Calculated properties

Fm-3m SrCl2(111)/P-6m2 GaSe(0001) stack; r²SCAN+rVV10; W_sep: 0.162 J/m^2; minimum distance across the interface d_min: 3.48 Å; interface dipole: 0.101 eV
F-43m ZnTe(110) on Cmcm InI(010); r²SCAN+rVV10 with HSE06 band edges; VBM of ZnTe relative to InI: -0.366 eV; CBM of ZnTe relative to InI: 0.252 eV
P21/m ZrS3(001) on P2/c ScTaO4(110); r²SCAN+rVV10 with HSE06 band edges; VBM of ZrS3 relative to ScTaO4: 0.649 eV; CBM of ZrS3 relative to ScTaO4: -3.18 eV
P63/mmc Ru(0001)/C2/c CaGa4O7(100) stack; r²SCAN+rVV10 with HSE06 band edges (remark: this method failed a lab check: a barrier's change between two metals on one substrate); Schottky barrier to the conduction band: 1.70 eV; Schottky barrier to the valence band: 2.78 eV
Hf(CN2)2 [No. 60]; r2SCAN meta-GGA; energy released on reaction with solid Cu: 0.00 eV per Cu atom; first-stage gravimetric Cu uptake capacity: 0.0 %
Sr-terminated SrHfO3(101) with a Ta(110) overlayer; r²SCAN+rVV10 with HSE06 band edges; Schottky barrier to the conduction band: 1.24 eV
F-43m CdTe(111)B/Pnma Ca2Ge(001) stack, coincidence cell 2; r²SCAN+rVV10; W_sep: 1.25 J/m^2; minimum distance across the interface d_min: 2.83 Å; interface dipole: 1.80 eV
HfTa5C4 [No. 12]; r2SCAN meta-GGA; density: 14.31 g cm⁻³; E_compound − E_competing phases: 107 meV atom⁻¹; crystal binding energy relative to isolated atoms: 8.34 eV atom⁻¹; electronic density of states at the Fermi level N(EF): 0.27 per eV per atom